Calculated properties

Compound; Symmetry; Method; Result
Ag3In2Sn; Cmcm; r2SCAN; "5s-projected electron count per Sn site in the occupied bands 1.6; occupied Sn 5s band center relative to the Fermi level -7.03 eV; 5p-projected electron count per Sn site in the occupied bands 2.7; occupied Sn 5p band center relative to the Fermi level -3.02 eV"
Pt3LaB; Imma, no. 74; r2SCAN; "2p-projected electron count per B site in the occupied bands 2.6; occupied B 2p band center relative to the Fermi level -4.92 eV"
MoNbS3; P2_1/m, no. 11; r2SCAN; "4d-projected electron count per Nb site in the occupied bands 4.1; occupied Nb 4d band center relative to the Fermi level -3.23 eV; 4d-projected electron count per Mo site in the occupied bands 5.1; occupied Mo 4d band center relative to the Fermi level -3.54 eV; 3p-projected electron count per S site in the occupied bands 4.4; occupied S 3p band center relative to the Fermi level -4.38 eV"
AuYSi2; P2_1/m, no. 11; r2SCAN; "4d-projected electron count per Y site in the occupied bands 2.2; occupied Y 4d band center relative to the Fermi level -2.93 eV; 5d-projected electron count per Au site in the occupied bands 9.5; occupied Au 5d band center relative to the Fermi level -6.30 eV; 3p-projected electron count per Si site in the occupied bands 3.0; occupied Si 3p band center relative to the Fermi level -4.31 eV"
LuO3H3; R-3, no. 148; r2SCAN; "1s-projected electron count per H site in the occupied bands 0.3; hydrogen 1s band centre (filled states only, valence band top at zero) -5.04 eV"
Hf2ScSr3O9; P-3m1, no. 164; r2SCAN; "3d-projected electron count per Sc site in the occupied bands 1.2; occupied Sc 3d band center relative to the Fermi level -2.34 eV; 5d-projected electron count per Hf site in the occupied bands 1.8; occupied Hf 5d band center relative to the Fermi level -2.89 eV; 2p-projected electron count per O site in the occupied bands 5.0; occupied O 2p band center relative to the Fermi level -1.74 eV"
Bi3O4F; C2/m, no. 12; r2SCAN+rVV10; "2p-projected electron count per F site in the occupied bands 5.7; fluorine 2p band centre (filled states only, valence band top at zero) -3.48 eV"
In3AuSr3; C2/m, no. 12; r2SCAN; "5d-projected electron count per Au site in the occupied bands 9.7; occupied Au 5d band center relative to the Fermi level -4.70 eV; 5s-projected electron count per In site in the occupied bands 1.5; occupied In 5s band center relative to the Fermi level -5.17 eV; 5p-projected electron count per In site in the occupied bands 2.7; occupied In 5p band center relative to the Fermi level -1.60 eV"